Computed values

Q: What does transition-state theory on optB88-vdW//r²SCAN+rVV10 (no better than guessing on published processes) give for the initial uptake of (cyclopentadienyl)tris(dimethylamido)hafnium after the inhibitor trimethoxy(propyl)silane (100 Pa; a full layer wherever it stays) on bare Ru(0001) versus amorphous HfO2 with 6.7 OH per nm² (precursor at 10 Pa) (remark: r2SCAN+rVV10 missed its lab check on sticking probabilities; first steps on ideal surfaces, not a film's selectivity; one patch of a glass that a learned potential made; this approach missed its lab check on selectivity; uptake on Ru(0001) may be too high)?
A: The log10(R_Ru(0001)/R_HfO2) for uptake at 150 °C is 17.8.